Computed values

Ir6Zn3Al2Ga in Immm by HSE06 hybrid DFT → density of states within about 0.4 eV of the Fermi energy 0.194 states/eV per atom
C7Si9 in No. 160 by r2SCAN meta-GGA → density of states within about 0.4 eV of the Fermi energy 0.208 states/eV per atom
Bi3Sc4Te in No. 65 by optB86b-vdW → density of states within about 0.4 eV of the Fermi energy 0.424 states/eV per atom
BiPd4In4Sb3 in No. 215 by revTPSS → density of states within about 0.4 eV of the Fermi energy 0.417 states/eV per atom
Ga6CuCdCa2 in No. 21 by r2SCAN meta-GGA → density of states within about 0.4 eV of the Fermi energy 0.260 states/eV per atom, maximum phonon frequency at Γ (simulation cell) 247.2 cm⁻¹, mixing energy relative to CaCdGa3 and CaCuGa3 in the I-4m2 structure -7.394 meV per atom
CdBa2 in No. 12 by HSE06 hybrid DFT → density of states within about 0.4 eV of the Fermi energy 0.879 states/eV per atom, maximum phonon frequency at Γ (simulation cell) 84.39 cm⁻¹
Cu3FeC6N6 in No. 162 by SCAN (remark: doubtful: the run may have ended in a false, metastable or unconverged electronic or spin state) → density of states within about 0.4 eV of the Fermi energy 0.341 states/eV per atom, spin polarization ratio near the Fermi energy -79.71 %
WP (tungsten monophosphide) in No. 187 by vdW-DF3-opt2 → density of states within about 0.4 eV of the Fermi energy 0.399 states/eV per atom
Ti5NbC6 in No. 164, -1.5% [0001] uniaxial strain by r2SCAN meta-GGA → density of states within about 0.4 eV of the Fermi energy 0.201 states/eV per atom, strain energy 3.508 meV per atom, axial stress under uniaxial loading (tensile positive) -7.121 GPa
Sn2Ni5MnN2 in No. 139 by HSE06 hybrid DFT → density of states within about 0.4 eV of the Fermi energy 0.272 states/eV per atom, spin polarization ratio near the Fermi energy 23.73 %, max. atomic spin moment m_s 3.458 μ_B
PtAl in No. 51, keeping the CoPt lattice by HSE06 hybrid DFT → density of states within about 0.4 eV of the Fermi energy 0.236 states/eV per atom, maximum phonon frequency at Γ (simulation cell) 319.6 cm⁻¹
ScLaS2 in No. 123 by r²SCAN+SOC → density of states within about 0.4 eV of the Fermi energy 0.644 states/eV per atom, mixing energy relative to ScS and LaS in the Fm-3m structure 183.0 meV per atom